Simulation summary

With DFT (PBE), we obtain for ordered Nb<sub>0.5</sub>Ta<sub>0.5</sub>VSi<sub>2</sub> in Pmmm, no. 47 (at 8 GPa) an electronic density of states near the Fermi level (within about 0.2 eV) of 0.574 states/eV per atom.

With DFT (r2SCAN), we obtain for Co<sub>5</sub>Pd<sub>3</sub> in Pm, no. 6 an electronic density of states near the Fermi level (within about 0.2 eV) of 0.696 states/eV per atom, a spin polarization near E<sub>F</sub> of -60.91 % and a largest local magnetic moment (spin contribution) of 2.020 μ_B.

Calculations on MoCo<sub>3</sub>Si<sub>8</sub> in Cmmm, no. 65 with SevenNet-0 (machine-learned potential) (remark: doubtful: it relaxed to a cell whose proportions differ from the given one's by over 8%) yield a bulk modulus B of 172 GPa.

With DFT (PBEsol), we obtain for LiBaBi in P-6m2 a bulk modulus B of 29 GPa.

With DFT (PBE), we obtain for CaNi<sub>2</sub>Ga<sub>2</sub>Al in Cmcm, no. 63 a unit-cell parameter a of 9.798 Å, a lattice constant b of 7.872 Å and a c-axis lattice parameter of 5.159 Å.

Calculations on ordered InAs<sub>0.8</sub>Sb<sub>0.2</sub> in Cm, no. 8 with MACE-MPA-0 (machine-learned potential) yield a formation enthalpy of -0.2 eV per atom.

Calculations on a 2D sheet of ordered Hf<sub>0.5</sub>Zr<sub>0.5</sub>PI with HSE06@PBE (remark: doubtful) yield an IP of 6.8 eV.

Calculations on BaAl<sub>2</sub>SnO<sub>6</sub> in R32, no. 155 with LAK yield a calculated E<sub>gap</sub> of 1.0 eV.